Computed values

LDA run on (1 1 0)-oriented chalcopyrite silver aluminium selenide surface in I-42d, 4.2-Å-thick slab finished: computed Eg = 2.55 eV; vs expt.: bulk AgAlSe2 (chalcopyrite, I-42d): band gap = 2.55 eV
LDA run on ordered Zr0.25Ti0.75N in Pm-3m finished: average DOS within approximately ±0.4 eV of the Fermi level = 0.429 states/eV per atom
GGA-PBE run on rock-salt NaCl in Fm-3m, Se substituting for Cl, 1 in 16 finished: ΔE_sub = 3.47 eV
r²SCAN run on Hg2STe in R3m, Sb substituting for Te, 1 in 7 finished: ΔE_sub = 0.89 eV
LAK run on NaZnP in P4/nmm, (100) surface, 12.0 Å film (remark: doubtful: it includes the strain energy of another functional's geometry) finished: specific surface energy = 0.58 J m⁻²
PBE+D3(BJ) run on Se in P3121 finished: me* = 0.10 m_0
rigid-ion Morse (force field) run on TiSi3O8 in Immm finished: ΔH_mix relative to TiO2 (P42/mnm) and SiO2 (P42/mnm) = 42.79 meV/atom
HSE03 run on TiSn3S7Se, neutral selenium antisite on the sulfur site (site 3 of 5) in a sheet, 36 atoms per supercell finished: computed maximum gap around the Fermi energy = 1.109 eV, computed energy separation between the highest filled and lowest empty states = 1.109 eV
r²SCAN run on LiGaCl4 (lithium tetrachlorogallate) in C2/m, ultrathin sheet, 3 ML finished: CBM depth below vacuum = 4.35 eV
revPBE run on Au2PTe3I2 in Pm, under -1% of biaxial strain in the (001) plane (on the ordered crystal's own axes) finished: average DOS within approximately ±0.4 eV of the Fermi level = 0.354 states/eV per atom
PBE+D3(BJ) run on WMoS3Te in P3m1, Cl substituting for S (site 1 of 3), 8.33% Cl finished: lattice constant a = 3.232 Å, lattice parameter c = 12.48 Å, ⟨d⟩ from the doped site to its 3 NNs = 2.523 Å, ΔV_atom/V_atom = 0.089 %
r²SCAN+rVV10 run on In2Te3 (indium(III) telluride) in R-3m, ultrathin sheet, 3 ML finished: WF = 5.42 eV
LDA run on (0 0 1)-oriented Sc2GaN3 surface in I4/mmm, 13.2-Å-thick slab finished: CBM depth below vacuum = 3.70 eV
r²SCAN run on Sn2Pb2SiGe5 in C2 finished: average DOS within approximately ±0.4 eV of the Fermi level = 0.059 states/eV per atom
PW91 run on ordered Ge0.2Si0.8 in R-3m, neutral vacant silicon site (site 2 of 4), supercell of 30 atoms, under germanium-rich conditions (remark: doubtful: it includes the strain energy of another functional's geometry) finished: ΔEf = 3.47 eV
GGA-PBE run on AlBN2 in P-4m2, neutral Al vacancy, under -1.2% of biaxial strain in the (001) plane, 64-atom cell, from the pure elements (remark: doubtful: it includes the strain energy of another functional's geometry) finished: ΔEf = 5.92 eV